DFT results

GGA-PBEsol predicts that a (001)-oriented slab of Ru$_{2}$Al$_{3}$ (about 14 Å thick, with Co for the outermost Al) has a mean distance to the nearest neighbour of 2.500 Å, a height between the outermost atoms of 12.29 Å and a distance from a replaced site to the nearest atom of the rest of the film of 2.422 Å.

GGA-PBE gives the AgPS$_{3}$ (1 1 0) surface [C2/m] (17.0 Å film) a mean distance to the nearest neighbour of 2.144 Å, a distance between the film's outermost nuclei of 14.81 Å and a shortest distance between two atoms of 1.989 Å.

GGA-PBE predicts that the RuSeTe (1 0 0) surface [Pmn2$_{1}$] (9.8 Å film) has a mean distance to the nearest neighbour of 2.476 Å, a distance between the film's outermost nuclei of 8.088 Å and a shortest distance between two atoms of 2.351 Å.

GGA-PBEsol gives the Zr$_{4}$PtZn (1 0 0) surface [C2/m] (5.4 Å film) a mean distance to the nearest neighbour of 2.753 Å, a distance between the film's outermost nuclei of 3.165 Å and a shortest distance between two atoms of 2.727 Å.

r²SCAN predicts that the (0 0 1) facet of titanium(IV) oxide(B) (12.5 Å film) has a mean distance to the nearest neighbour of 1.857 Å, a distance between the film's outermost nuclei of 10.92 Å and a shortest distance between two atoms of 1.782 Å.

GGA-PBE gives the Bi$_{4}$AsTe$_{4}$I (0 1 0) surface [C2/m] (4.3 Å film) a mean distance to the nearest neighbour of 2.920 Å, a distance between the film's outermost nuclei of 8.356 Å and a shortest distance between two atoms of 2.846 Å.

r²SCAN predicts that the GaSnTe$_{2}$ (1 1 0) surface [P4/mmm] (6.1 Å film) has a mean distance to the nearest neighbour of 2.883 Å, a distance between the film's outermost nuclei of 3.381 Å and a shortest distance between two atoms of 2.808 Å.

r²SCAN+D3(BJ) predicts that a two-dimensional crystal of BiSbSeTe$_{2}$ [P2/m] (1 layer) has a mean distance to the nearest neighbour of 2.995 Å, a height between the outermost atoms of 7.188 Å, a lattice constant a of 4.234 Å and a lattice constant b of 7.349 Å.